First-principles data

Q: What does r2SCAN+U give for orthorhombic zinc nickel tin oxide (ZnNiSnO4) (Imma, No. 74)?
A: The electron effective mass is 0.28 m_e.

Task: estimate the r2SCAN+U result for orthorhombic actinium molybdenum oxide (AcMoO3) (Imma, No. 74).
Answer: electron effective mass 0.65 m_e

Task: estimate the r2SCAN result for cubic francium nickel hydride (Fr2NiH6) (Fm-3m, No. 225).
Answer: electron effective mass 1.30 m_e

Task: estimate the r2SCAN result for TlCuZrSeS2 (Cmcm).
Answer: electron effective mass 0.88 m_e

Q: What does r2SCAN+rVV10 give for monoclinic potassium dysprosium thulium telluride (K2DyTmTe4) (P2/m, No. 10)?
A: The electron effective mass is 0.50 m_e.

Task: estimate the r2SCAN+U result for CoMnO4 (P-1).
Answer: electron effective mass 0.46 m_e

Task: estimate the r2SCAN result for monoclinic double perovskite MoCaSr2O6.
Answer: electron effective mass 1.20 m_e

Task: estimate the r2SCAN+rVV10 result for LiThBr5 (C2/c).
Answer: electron effective mass 24.00 m_e

Q: What does r2SCAN+rVV10 give for triclinic C18H16Cl2N4Pd (P-1, No. 2)?
A: The electron effective mass is 28.00 m_e.

Task: estimate the r2SCAN+U result for monoclinic CrCa2AsO6 (P2_1/m, No. 11).
Answer: electron effective mass 1.00 m_e

Q: What does r2SCAN+rVV10 give for Rb3GeS3 (C2/m)?
A: The electron effective mass is 0.77 m_e.

Task: estimate the r2SCAN+U result for monoclinic potassium vanadium molybdenum oxide (KVMo2O8) (C2/c, No. 15).
Answer: electron effective mass 4.70 m_e